DFT results

1. corundum (Al₂O₃), Sb dopant on an Al site (Sb_Al), each chemical potential set to the energy per atom of the pure element: hybrid DFT (HSE06) (remark: not checked against measurements) defect formation energy E^f for a mid-gap Fermi level 8.58 eV, energetically most favorable charge state, Fermi level halfway between VBM and CBM 2 e, formation energy at the VBM for charge state +2 0.47 eV, formation energy at the VBM for charge state 0 8.84 eV, formation energy at the VBM for charge state -1 15.65 eV, formation energy at the VBM for charge state -2 22.55 eV
2. HfO2 [Pca21], Mn on Hf's site, with the pure elements as reservoirs: rev-vdW-DF2 with HSE06 band edges (remark: not checked against measurements) defect formation energy E^f for a mid-gap Fermi level 6.13 eV, energetically most favorable charge state, Fermi level halfway between VBM and CBM -1 e
3. 4H-SiC [P6₃mc], Na dopant on a Si site (Na_Si), Wyckoff site 2a, coordination number 4 with C ligands, mean distance 1.88 Å, each chemical potential equal to the energy per atom of the pure element: r²SCAN with HSE06 band edges (remark: not converged with the cell's size; not checked against measurements) defect formation energy E^f for a mid-gap Fermi level 6.90 eV, energetically most favorable charge state, Fermi level halfway between VBM and CBM 0.00 e
4. alpha-GeSe, Si dopant on a Ge site (Si_Ge), each chemical potential set to the energy per atom of the pure element: rev-vdW-DF2 with HSE06 band edges (remark: not checked against measurements) defect formation energy E^f for a mid-gap Fermi level 0.50 eV, energetically most favorable charge state, Fermi level halfway between VBM and CBM 0.00 e
5. ordered Ge₀.₂₅Si₀.₇₅ [P4̄m2], Bi dopant on a Ge site (Bi_Ge), ordered alloy, chemical potentials referenced to the elemental phases: hybrid DFT (HSE06) (remark: not checked against measurements) defect formation energy E^f for a mid-gap Fermi level 1.34 eV, energetically most favorable charge state, Fermi level halfway between VBM and CBM 1 e, formation energy at the VBM for charge state +1 0.88 eV, formation energy at the VBM for charge state 0 1.66 eV
6. A-type La₂O₃, Cl dopant on an O site (Cl_O), Wyckoff site 1a, neighbours La: 6, O: 6, mean distance 2.94 Å, each chemical potential equal to the energy per atom of the pure element: r²SCAN with HSE06 band edges (remark: a lower state may be missing; not checked against measurements) defect formation energy E^f for a mid-gap Fermi level 1.27 eV, energetically most favorable charge state, Fermi level halfway between VBM and CBM 1 e
7. monoclinic ZrO₂ [P2₁/c], Ga dopant on a Zr site (Ga_Zr), each chemical potential set to the energy per atom of the pure element: r²SCAN with HSE06 band edges (remark: not checked against measurements) defect formation energy E^f for a mid-gap Fermi level 6.41 eV, energetically most favorable charge state, Fermi level halfway between VBM and CBM -1 e
8. 2H-MoSe₂, Cu in an interstitial position (Cuᵢ), each chemical potential set to the energy per atom of the pure element: r²SCAN+rVV10 with HSE06 band edges (remark: a lower state may be missing; not checked against measurements) defect formation energy E^f for a mid-gap Fermi level 1.15 eV, energetically most favorable charge state, Fermi level halfway between VBM and CBM 1 e
9. ordered Hf₀.₅Zr₀.₅O₂ [P1̄], N dopant on an O site (N_O), ordered alloy, Wyckoff 2i, site environment 1 Hf + 2 Zr + 1 O, d_avg = 2.20 Å, all Δμ = 0 vs. the pure elements: hybrid DFT (HSE06) (remark: not checked against measurements) defect formation energy E^f for a mid-gap Fermi level 4.94 eV, energetically most favorable charge state, Fermi level halfway between VBM and CBM -1 e, formation energy at the VBM for charge state +4 -1.05 eV, formation energy at the VBM for charge state +2 1.82 eV, formation energy at the VBM for charge state +1 3.65 eV, formation energy at the VBM for charge state 0 5.59 eV
10. zinc-blende InAs, Fe dopant on an In site (Fe_In), each chemical potential set to the energy per atom of the pure element: rev-vdW-DF2 with HSE06 band edges (remark: not checked against measurements) defect formation energy E^f for a mid-gap Fermi level 1.41 eV, energetically most favorable charge state, Fermi level halfway between VBM and CBM 0.00 e
11. anatase TiO₂, Er dopant on a Ti site (Er_Ti), each chemical potential set to the energy per atom of the pure element: rev-vdW-DF2 with HSE06 band edges (remark: the guest's 4f shell is frozen; not checked against measurements) defect formation energy E^f for a mid-gap Fermi level 1.50 eV, energetically most favorable charge state, Fermi level halfway between VBM and CBM -1 e
12. ScAl7N8 [Cm], W on Al's site, an ordered alloy, on the 2a site with 4 N neighbours at a mean 1.91 Å, with the pure elements as reservoirs: rev-vdW-DF2 with HSE06 band edges (remark: not checked against measurements) defect formation energy E^f for a mid-gap Fermi level 4.78 eV, energetically most favorable charge state, Fermi level halfway between VBM and CBM 1 e
13. wurtzite ZnO, Sr dopant on a Zn site (Sr_Zn), each chemical potential set to the energy per atom of the pure element: hybrid DFT (HSE06) (remark: not checked against measurements) defect formation energy E^f for a mid-gap Fermi level -1.45 eV, energetically most favorable charge state, Fermi level halfway between VBM and CBM 0.00 e, formation energy at the VBM for charge state 0 -1.45 eV
14. cristobalite-like GeSe2 [I-42d], Mo on Ge's site, with the pure elements as reservoirs: rev-vdW-DF2 with HSE06 band edges (remark: not checked against measurements) defect formation energy E^f for a mid-gap Fermi level 1.01 eV, energetically most favorable charge state, Fermi level halfway between VBM and CBM 1 e
15. α-Ga₂O₃ [R3̄c], Fe in an interstitial position (Feᵢ), each chemical potential set to the energy per atom of the pure element: hybrid DFT (HSE06) (remark: a lower state may be missing; a hybrid suits this metal reservoir poorly; not checked against measurements) defect formation energy E^f for a mid-gap Fermi level 0.38 eV, energetically most favorable charge state, Fermi level halfway between VBM and CBM 2 e, formation energy at the VBM for charge state +4 -7.21 eV, formation energy at the VBM for charge state +3 -6.32 eV, formation energy at the VBM for charge state +2 -4.25 eV, formation energy at the VBM for charge state +1 0.21 eV
16. B3 AlSb, Zr dopant on an Al site (Zr_Al), each chemical potential set to the energy per atom of the pure element: rev-vdW-DF2 with HSE06 band edges (remark: not checked against measurements) defect formation energy E^f for a mid-gap Fermi level 1.47 eV, energetically most favorable charge state, Fermi level halfway between VBM and CBM 1 e
17. zinc-blende ZnSe [F4̄3m], W dopant on a Zn site (W_Zn), each chemical potential set to the energy per atom of the pure element: rev-vdW-DF2 with HSE06 band edges (remark: not checked against measurements) defect formation energy E^f for a mid-gap Fermi level 4.24 eV, energetically most favorable charge state, Fermi level halfway between VBM and CBM 2 e
18. GaAl7N8 [Cm], Fe on Ga's site, an ordered alloy, with the pure elements as reservoirs: r²SCAN with HSE06 band edges (remark: not checked against measurements) defect formation energy E^f for a mid-gap Fermi level 1.60 eV, energetically most favorable charge state, Fermi level halfway between VBM and CBM 0.00 e
19. paratellurite (TeO₂), C in an interstitial position (Cᵢ), each chemical potential set to the energy per atom of the pure element: r²SCAN with HSE06 band edges (remark: a lower state may be missing; not checked against measurements) defect formation energy E^f for a mid-gap Fermi level 2.11 eV, energetically most favorable charge state, Fermi level halfway between VBM and CBM 2 e
20. zinc-blende GaSb [F-43m], Zr on Ga's site, with the pure elements as reservoirs: hybrid DFT (HSE06) (remark: an unsure finite-size correction; a hybrid suits this metal reservoir poorly; not checked against measurements) defect formation energy E^f for a mid-gap Fermi level 1.47 eV, energetically most favorable charge state, Fermi level halfway between VBM and CBM 0.00 e, formation energy at the VBM for charge state +1 1.12 eV, formation energy at the VBM for charge state 0 1.47 eV, formation energy at the VBM for charge state -1 2.18 eV
21. 2H-WSe2 [P63/mmc], Cu on W's site, with the pure elements as reservoirs: r²SCAN+rVV10 with HSE06 band edges (remark: not checked against measurements) defect formation energy E^f for a mid-gap Fermi level 4.45 eV, energetically most favorable charge state, Fermi level halfway between VBM and CBM -1 e
22. h-BN, Mo dopant on a B site (Mo_B), each chemical potential set to the energy per atom of the pure element: r²SCAN+rVV10 with HSE06 band edges (remark: not converged with the cell's size; not checked against measurements) defect formation energy E^f for a mid-gap Fermi level 6.88 eV, energetically most favorable charge state, Fermi level halfway between VBM and CBM 1 e
23. Al7BN8 [Cm], interstitial Na, an ordered alloy, with the pure elements as reservoirs: r²SCAN with HSE06 band edges (remark: a lower state may be missing; not checked against measurements) defect formation energy E^f for a mid-gap Fermi level 2.85 eV, energetically most favorable charge state, Fermi level halfway between VBM and CBM 1 e
24. wurtzite CdS, B dopant on a S site (B_S), each chemical potential set to the energy per atom of the pure element: r²SCAN+rVV10 with HSE06 band edges (remark: not checked against measurements) defect formation energy E^f for a mid-gap Fermi level 5.11 eV, energetically most favorable charge state, Fermi level halfway between VBM and CBM 1 e